Compound	Symmetry	Method	Formation energy per atom [eV atom⁻¹]
AlFeAc2O6	No. 225	r2SCAN meta-GGA	-3.18